orthorhombic Sb2Se3 (Pnma), Si atom occupying a Sb lattice site (Si_Sb), 4c site (0.36, 0.25, 0.96)
functional: HSE06
(-/+) CTL above the VBM: 1.08 eV
(-/+) CTL below the CBM: 0.36 eV

F6LiSb (R-3), W atom occupying a Sb lattice site (W_Sb)
functional: HSE06
(0/+) CTL above the VBM: 4.91 eV
(0/+) CTL below the CBM: 2.86 eV

aluminum molybdenum oxide (Al2Mo3O12) (Pbcn), Mo on the Al site (Mo_Al)
functional: HSE06
(2+/3+) CTL above the VBM: 1.02 eV
(2+/3+) CTL below the CBM: 4.26 eV
(+/2+) CTL above the VBM: 1.97 eV
(+/2+) CTL below the CBM: 3.31 eV
(0/+) CTL above the VBM: 2.91 eV
(0/+) CTL below the CBM: 2.37 eV

Ruddlesden-Popper Al2La2O7Sr, Sr vacancy (V_Sr)
functional: r2SCAN with HSE06 band edges
(2-/-) CTL above the VBM: 1.08 eV
(2-/-) CTL below the CBM: 3.30 eV

Ba2Bi2O5 (P21/c), Bi vacancy
functional: r2SCAN with HSE06 band edges
(2+/3+) CTL above the VBM: 0.26 eV
(2+/3+) CTL below the CBM: 2.68 eV
(+/2+) CTL above the VBM: 0.54 eV
(+/2+) CTL below the CBM: 2.40 eV
(0/+) CTL above the VBM: 0.62 eV
(0/+) CTL below the CBM: 2.31 eV

CdGaSbSe (R3m), F atom occupying a Se lattice site (F_Se)
functional: r2SCAN+rVV10 with HSE06 band edges
(-/+) CTL above the VBM: 0.66 eV
(-/+) CTL below the CBM: 0.31 eV

beta-O2Sb (C2/c), S atom occupying an O lattice site (S_O), at (0.19, 0.45, 0.68), Wyckoff 8f
functional: HSE06
remark: further charges may be stable
(2-/0) CTL above the VBM: 3.35 eV
(2-/0) CTL below the CBM: 0.16 eV

barium titanium antimonide (Ba4TiSb4) (P4_2/nmc), Te atom occupying a Sb lattice site (Te_Sb)
functional: HSE06
(0/+) CTL above the VBM: 0.68 eV
(0/+) CTL below the CBM: 0.41 eV

Ba3(AsO4)2 (R-3m), O vacancy, site 18h at 0.16 0.84 0.57
functional: HSE06
remark: further charges may be stable
(0/2+) CTL above the VBM: 2.55 eV
(0/2+) CTL below the CBM: 3.73 eV

rhombohedral FOY (R-3m), W interstitial (W_i)
functional: HSE06
remark: further charges may be stable
(2+/3+) CTL above the VBM: 2.57 eV
(2+/3+) CTL below the CBM: 4.07 eV
(+/2+) CTL above the VBM: 4.54 eV
(+/2+) CTL below the CBM: 2.10 eV
(0/+) CTL above the VBM: 5.52 eV
(0/+) CTL below the CBM: 1.12 eV

In3GaN4 (Cm), Mg on In's site, site 2a at 0 0 0
functional: r2SCAN with HSE06 band edges
(-/0) CTL above the VBM: 0.06 eV
(-/0) CTL below the CBM: 0.95 eV

2H-AlN, Al vacancy (V_Al)
functional: r²SCAN
remark: v_Al can rearrange into a lower defect
(0/+) CTL above the VBM: 0.33 eV
(-/0) CTL above the VBM: 1.50 eV
(2-/-) CTL above the VBM: 1.94 eV
(3-/2-) CTL above the VBM: 2.38 eV

CuAu-ordered Ga2AsP (P-4m2), As vacancy
functional: HSE06
(+/3+) CTL above the VBM: 0.02 eV
(+/3+) CTL below the CBM: 1.87 eV
(-/+) CTL above the VBM: 0.81 eV
(-/+) CTL below the CBM: 1.08 eV

smithsonite (ZnCO3) (R-3c), Cu on Zn's site
functional: HSE06
(0/+) CTL above the VBM: 0.45 eV
(0/+) CTL below the CBM: 5.38 eV
(-/0) CTL above the VBM: 3.55 eV
(-/0) CTL below the CBM: 2.27 eV

Bi2O3 (P-421c), O vacancy, site 8e at 0.18 0.21 0.55
functional: HSE06
remark: further charges may be stable
(0/2+) CTL above the VBM: 2.59 eV
(0/2+) CTL below the CBM: 0.09 eV

C2H4CdN8O2 (P-1), O vacancy (V_O), Wyck. 2i, x/a = 0.15, y/b = 0.42, z/c = 0.7
functional: r2SCAN+rVV10 with HSE06 band edges
(0/2+) CTL above the VBM: 1.64 eV
(0/2+) CTL below the CBM: 3.21 eV

low-temperature Ge3Ru2, Ga atom occupying a Ge lattice site (Ga_Ge), Wyckoff 8d, x = 0.17, y = 0.07, z = 0.59
functional: r2SCAN with HSE06 band edges
(-/0) CTL above the VBM: 0.00 eV
(-/0) CTL below the CBM: 0.87 eV

ordered ZnTe0.2Se0.8 (I-4m2), H interstitial (H_i)
functional: HSE06
(-/+) CTL above the VBM: 1.36 eV
(-/+) CTL below the CBM: 0.71 eV

barium bismuth indium sulfide (Ba2BiInS5) (Cmc2_1), Sn atom occupying a Bi lattice site (Sn_Bi)
functional: HSE06
(-/+) CTL above the VBM: 1.37 eV
(-/+) CTL below the CBM: 0.90 eV

CaAlO(BO3) (Ccc2), Si on B's site
functional: r2SCAN with HSE06 band edges
remark: further charges may be stable
(-/+) CTL above the VBM: 4.98 eV
(-/+) CTL below the CBM: 1.61 eV

Ca2LaNbO6 (R3), Ca on La's site
functional: r2SCAN with HSE06 band edges
(-/0) CTL above the VBM: 1.00 eV
(-/0) CTL below the CBM: 4.32 eV

Sr3P6O6N8 (P-3), S on N's site, site 6g at 0.03 0.33 0.39
functional: HSE06
(-/+) CTL above the VBM: 3.67 eV
(-/+) CTL below the CBM: 2.34 eV
(2-/-) CTL above the VBM: 4.18 eV
(2-/-) CTL below the CBM: 1.83 eV
(3-/2-) CTL above the VBM: 4.88 eV
(3-/2-) CTL below the CBM: 1.13 eV

α-quartz GeO2 (P3121), Al on Ge's site next to a vacancy of O
functional: r²SCAN
(0/+) CTL above the VBM: 2.50 eV
(-/0) CTL above the VBM: 2.75 eV

BaGa2Ge2O8 (P2_1/c), Ga on the Ge site (Ga_Ge), 4e site (0.06, 0.08, 0.74)
functional: DD-RSH-CAM
remark: further charges may be stable
(-/0) CTL above the VBM: 3.42 eV
(-/0) CTL below the CBM: 4.39 eV

kesterite Ag2ZnGeS4 (I-4), Ge on Zn's site
functional: r2SCAN with HSE06 band edges
remark: further charges may be stable
(0/2+) CTL above the VBM: 1.03 eV
(0/2+) CTL below the CBM: 1.13 eV

AsNa3S3 (P2_13), Se atom occupying an As lattice site (Se_As)
functional: DD-RSH-CAM
(-/+) CTL above the VBM: 2.21 eV
(-/+) CTL below the CBM: 2.13 eV

Li8N2Se (I4_1md), S atom occupying a N lattice site (S_N)
functional: HSE06
(0/+) CTL above the VBM: 2.99 eV
(0/+) CTL below the CBM: 0.01 eV

orthorhombic CaO3Zr, native O interstitial (O_i)
functional: r2SCAN with HSE06 band edges
(2+/3+) CTL above the VBM: 0.58 eV
(2+/3+) CTL below the CBM: 5.06 eV
(+/2+) CTL above the VBM: 0.66 eV
(+/2+) CTL below the CBM: 4.98 eV
(0/+) CTL above the VBM: 0.87 eV
(0/+) CTL below the CBM: 4.77 eV

O9Ta2Te2 (P2_1/c), Sb atom occupying a Te lattice site (Sb_Te), 4e site (0.13, 0.64, 0.82)
functional: r2SCAN with HSE06 band edges
(-/0) CTL above the VBM: 1.35 eV
(-/0) CTL below the CBM: 3.33 eV

Cu2S4SiZn (Pmn2_1), Li atom occupying a Zn lattice site (Li_Zn)
functional: r2SCAN with HSE06 band edges
(-/0) CTL above the VBM: 0.16 eV
(-/0) CTL below the CBM: 2.51 eV

yttrium aluminum oxide (Y3AlO6) (Cmc2_1), Cl atom occupying an O lattice site (Cl_O), at (0, 0.45, 0.71), Wyckoff 4a
functional: r2SCAN with HSE06 band edges
(0/+) CTL above the VBM: 5.12 eV
(0/+) CTL below the CBM: 0.96 eV
(-/0) CTL above the VBM: 5.23 eV
(-/0) CTL below the CBM: 0.84 eV

B2BaHfO6 (R-3c), Be atom occupying a B lattice site (Be_B)
functional: HSE06
(+/2+) CTL above the VBM: 0.29 eV
(+/2+) CTL below the CBM: 6.30 eV
(-/+) CTL above the VBM: 0.95 eV
(-/+) CTL below the CBM: 5.65 eV